Within rVV10+SOC, trigonal ReSeTe [P3m1, no. 156] is found to have a density of states within about 0.2 eV of the Fermi energy of 0.784 states/eV per atom. orthorhombic PdNiTi4 [Cmmm, no. 65] (keeping the Ti4PdAu lattice) was studied in LAK, where its density of states within about 0.2 eV of the Fermi energy equals 0.801 states/eV per atom. orthorhombic Pt3Mo [Pmmn, no. 59] was studied in DFT-PBEsol, where its volume per atom equals 15.0 A^3/atom. trigonal Al2MoW3C2 [P3m1, no. 156] (keeping the Nb3MoAl2C2 lattice) was studied in DFT-PBEsol, where its room-temperature resistivity equals 44.3 μΩ-cm. Within DFT-PBEsol, tetragonal SnRhBaGe2 [I4mm, no. 107] is found to have a ΔHf of -0.62 eV atom⁻¹. Within SevenNet-0+D3(BJ) (machine-learned potential), monoclinic MgGeP2O8 [C2/m, no. 12] (+2% [001] uniaxial strain) is found to have an E_strained − E_unstrained of 1.415 meV per atom and a uniaxial stress σ (positive in tension) of 2.105 GPa. Within PET-OMat-S (machine-learned potential), Sn6SSe4Te [P3m1] is found to have a single-crystal elastic constant C44 of 13.90 GPa, a Poisson's ratio (Hill) of 0.326, a longitudinal wave speed cL in a polycrystal of 2.870 km s⁻¹, a transverse wave speed cT in a polycrystalline solid of 1.458 km s⁻¹ and an elastic-constant Debye temperature TD of 159.6 K. Within vdW-DF-C09, rhombohedral TaCu3Se3Te [R3m, no. 160] is found to have an electron band mass of 0.98 m0. tetragonal Tl2NaKSi2 [P4mm, no. 99] was studied in PET-OMat-S (machine-learned potential), where its G_VRH equals 7.65 GPa, its isotropic Young's modulus in the Voigt–Reuss–Hill (VRH) scheme equals 20.70 GPa, its single-crystal elastic constant C11 equals 37.15 GPa, its single-crystal elastic constant C12 equals 25.73 GPa, its single-crystal elastic constant C13 equals 15.38 GPa and its single-crystal elastic constant C33 equals 28.97 GPa. tetragonal Al2Ni5Co [I4/mmm, no. 139] was studied in hybrid DFT (HSE06) (remark: doubtful), where its volume per atom equals 11.4 A^3/atom. hexagonal ZnAuNd2Si2 [P-6m2, no. 187] (pressurized to 2 GPa) was studied in LDA (VWN), where its net spin moment equals 1.19 μ_B/atom. Within hybrid DFT (HSE06), CsKH2 [R3m] is found to have a computed bandgap energy of 3.68 eV. Within DFT-PBEsol, Ni3Pb [Pm-3m] is found to have a lowest q = 0 optical phonon frequency ν_opt (minus sign if imaginary) of 113.0 cm^-1. orthorhombic BiScAs2O8 [Pnc2, no. 30] was studied in SevenNet-0 (machine-learned potential), where its volume per atom equals 12.4 A^3/atom. tetragonal strontium titanium trioxide was studied in DFT-PBEsol (remark: doubtful: two programs disagree under PBEsol), where its lowest q = 0 optical phonon frequency ν_opt (minus sign if imaginary) equals -66.67 cm^-1. Within Stillinger-Weber (force field), Cd4SSeTe2 [P-42m] is found to have a lowest q = 0 optical phonon frequency ν_opt (minus sign if imaginary) of 78.52 cm^-1.